PBEsol on HSE06 geometries run on SiO2/GaN (polar faces), N vacancy with added O (charge -1; 1.4 Å into the GaN from the interface at the Ga face (0001) of GaN; nearest its centre are O at 0.0 Å, Ga at 1.9 Å and Ga at 1.9 Å) in a stack (remark: atoms' shifts narrowly missed their lab check; one small model of the interface) finished: change in Ga 2p binding energy on introducing the defect (initial-state model, 2-atom average for the lower-valued of 2 kinds of site 1.9 Å from the defect centre) = -0.25 eV, initial-state contribution to the defect-induced Ga 2p binding-energy shift ΔE_B of an individual atom 1.9 Å from the defect center (algebraically higher of 2 distinct shifts at that distance) = -0.16 eV, initial-state Ga 2p XPS shift produced by the defect at a single atomic site 2.6 Å from its center = -1.67 eV, initial-state N 1s XPS shift produced by the defect at a single atomic site 2.9 Å from its center = -0.32 eV, defect-induced initial-state N 1s binding-energy shift averaged over 3 atoms 3.0 Å from the defect center = -0.27 eV, initial-state O 1s XPS shift produced by the defect at a single atomic site 3.1 Å from its center = -0.35 eV